| Compound | Symmetry | System | Method | Calculated band gap [eV] |
|---|---|---|---|---|
| MgGa2SSe3 | P1 | - | r2SCANh | 3.17 |
| Pb4Zn2N2AsP | Pm | - | r2SCAN | 0.25 |
| Cu12InSn2 | I4/m | - | PBEsol | 0.00 |
| B7P2AsSb4 | R3m | - | PBEsol | 0.20 |
| Na2ZnTiTe4 | I-4 | - | B3LYP | 2.04 |
| In3AlP3As | P3m1 | under biaxial strain of -2.25% in the (0001) plane, other dimensions fixed | PBEsol | 0.65 |
| SrSn3Ti4O12 | Amm2 | - | HSE12 | 2.73 |
| RuSbP | Pmn21 | - | PBEsol0 | 1.44 |
| Cu9Cd2Ge | P4/mmm | - | PBEsol | 0.00 |
| InTe2 | P-3m1 | under biaxial strain of +1% in the (10-10) plane, other dimensions fixed | LDA | 0.00 |
| La2BiAs | P4/mmm | - | LDA | 0.00 |
| Zr3Au2In | P4/mmm | - | LDA | 0.00 |
| Pb4Mg2Se5Te | P-3m1 | - | B3LYP | 1.43 |
| Sc6As4TeS | C2/m | +1% strain applied along the [001] axis | HSE06 | 0.00 |
| Sc2Au4Cd3 | P-3m1 | - | HSE06 | 0.00 |
| Rb3FeO4 | I4/mmm | - | HSE06 | 1.20 |